Computed values

With HSE06, we obtain for F on O's site next to Si on Hf's site in monoclinic HfO2 in P21/c (charge 0, spin 1/2, on the O site with 3 Hf at a mean 2.08 Å, about C1 symmetry, nucleus: O with 1 Si at 1.68 Å and 2 Hf at 2.10 to 2.18 Å, 1.68 Å from the atom with the most spin) an isotropic ¹⁷O hyperfine coupling a of -47.0 MHz, an axial ¹⁷O hyperfine coupling b (A∥ = a + 2b) of -7.96 MHz, a quadrupole coupling eQVzz/h of ¹⁷O of -3.15 MHz, a field-gradient asymmetry η of 0.44, a net spin on the atom (in its Voronoi cell) of 0.049 electrons and a net s spin on the atom (in its PAW sphere) of 0.005 electrons. Calculations on the Cl_O-Zr_Al complex in sapphire (Al2O3) (charge 0, spin 1, about C1 symmetry, nucleus: O with 3 Al at 1.79 to 1.90 Å and 1 Zr at 2.11 Å, 2.11 Å from the atom with the most spin) with PBEsol on HSE06 geometries (remark: the ground state is unsure) yield an isotropic ¹⁷O hyperfine coupling a of 1.12 MHz, an axial ¹⁷O hyperfine coupling b (A∥ = a + 2b) of -3.05 MHz, a quadrupole coupling eQVzz/h of ¹⁷O of 2.06 MHz and a net spin on the atom (in its Voronoi cell) of 0.090 electrons.